I$_{2}$Te$_{2}$Th (C2/m, no. 12), (11$\bar{2}$) slab, TeI termination above Th, from the bulk band edges | r²SCAN+rVV10 | conduction band minimum below the vacuum level: 4.49 eV
ordered Hf$_{0.5}$Zr$_{0.5}$O$_{2}$ (P2$_{1}$/c, no. 14), (100) slab, O termination above Hf, from the bulk band edges | hybrid DFT (HSE06) | conduction band minimum below the vacuum level: 2.26 eV
B$_{2}$CaO$_{4}$-I, (101) slab, a half-occupied layer of O termination above BO, O, BO, 2 Ca, BO, O, BO and 2 O, from the bulk band edges | DFT (r2SCAN) | conduction band minimum below the vacuum level: 1.35 eV
NaAgF4 (I4/mcm), (112) surface, ending in F over 2 F, from the bulk band edges | hybrid DFT (HSE06) | conduction band minimum below the vacuum level: 6.93 eV
mullite-type Al$_{5}$BO$_{9}$, (110) slab, B termination above O, from the bulk band edges | DFT (r2SCAN) | conduction band minimum below the vacuum level: 2.76 eV
cubic cesium hexachloroiridate(IV) (#225), (110) facet, terminated by 2 Cl, with Cs2IrCl2 beneath, from the bulk band edges | hybrid DFT (HSE06) | conduction band minimum below the vacuum level: 5.85 eV
As$_{3}$Ba$_{5}$ (P6$_{3}$/mcm, no. 193), (10$\bar{1}$1) slab, BaAs termination above Ba, from the bulk band edges | hybrid DFT (HSE06) | conduction band minimum below the vacuum level: 2.40 eV
CoPtF6 (R-3), (0001) surface, ending in half a plane of Co over 3 F, from the bulk band edges | r²SCAN+U | conduction band minimum below the vacuum level: 6.89 eV
Al$_{2}$Ba$_{3}$N$_{4}$ (Pnna, no. 52), (011) slab, a half-occupied layer of N termination above a half-occupied layer of Al, a half-occupied layer of N and Ba, from the bulk band edges | DFT (r2SCAN) | conduction band minimum below the vacuum level: 0.29 eV
TmVO3 (Pnma), (121) surface, ending in 2 O over 2 O and O, from the bulk band edges | hybrid DFT (HSE06) (remark: 4f levels left out) | conduction band minimum below the vacuum level: 2.66 eV
Ag$_{3}$S$_{2}$Se$_{2}$V (Cmm2, no. 35), (201) slab, 3 Ag termination above Se, from the bulk band edges | hybrid DFT (HSE06) | conduction band minimum below the vacuum level: 4.92 eV
delta-GeS2 (I41/acd), (101) surface, ending in S over Ge, S, S, GeS and S, from the bulk band edges | r²SCAN+rVV10 | conduction band minimum below the vacuum level: 3.39 eV
monoclinic AgS$_{2}$Sb (C2/c, no. 15), (101) slab, a half-occupied layer of Ag termination above S, from the bulk band edges | DFT (r2SCAN) | conduction band minimum below the vacuum level: 3.54 eV
jeppeite (K$_{2}$O$_{13}$Ti$_{6}$), (010) slab, K2O13Ti6 termination above K2O13Ti6, from the bulk band edges | hybrid DFT (HSE06) | conduction band minimum below the vacuum level: 2.70 eV
Ba$_{2}$Se$_{3}$Zn (Pnma, no. 62), (100) slab, a half-occupied layer of Ba termination above Se, from the bulk band edges | r²SCAN+rVV10 | conduction band minimum below the vacuum level: 2.52 eV
C$_{6}$H$_{16}$Ag$_{2}$Cl$_{4}$N$_{2}$ (P2$_{1}$/c, no. 14), (10$\bar{2}$) slab, 2 H (out of 3 H) termination above C, H (out of 3 H) and Cl, from the bulk band edges | r²SCAN+rVV10 | conduction band minimum below the vacuum level: 2.74 eV
Ba$_{3}$Lu$_{2}$O$_{6}$ (I4/mmm, no. 139), (101) slab, LuO termination above O, from the bulk band edges | hybrid DFT (HSE06) | conduction band minimum below the vacuum level: 0.93 eV
Ba$_{5}$FO$_{12}$V$_{3}$ apatite, (0001) slab, a half-occupied layer of Ba termination above 3 O, from the bulk band edges | hybrid DFT (HSE06) | conduction band minimum below the vacuum level: 0.74 eV
Ca2CoSbO6 (P21/c), (010) surface, ending in 2 O over Ca, from the bulk band edges | hybrid DFT (HSE06) | conduction band minimum below the vacuum level: 4.64 eV
B$_{2}$BaF$_{8}$ (C2/m, no. 12), (11$\bar{1}$) slab, 2 F termination above F, from the bulk band edges | hybrid DFT (HSE06) | conduction band minimum below the vacuum level: 0.26 eV
Sc2Te3 (Fddd), (103) surface, ending in Sc2Te3 over Sc2Te3, from the bulk band edges | r²SCAN+rVV10 | conduction band minimum below the vacuum level: 4.65 eV
Gd$_{3}$O$_{24}$Y$_{13}$ (C2, no. 5), (001) slab, O termination above YO, from the bulk band edges | hybrid DFT (HSE06) | conduction band minimum below the vacuum level: 0.43 eV
B$_{3}$S$_{10}$Tl$_{3}$ (P$\bar{1}$, no. 2), (011) slab, Tl termination above Tl and TlS$_{2}$, from the bulk band edges | hybrid DFT (HSE06) | conduction band minimum below the vacuum level: 2.72 eV
BCuS$_{2}$ (P2$_{1}$, no. 4), (10$\bar{1}$) slab, B termination above S, from the bulk band edges | hybrid DFT (HSE06) | conduction band minimum below the vacuum level: 4.38 eV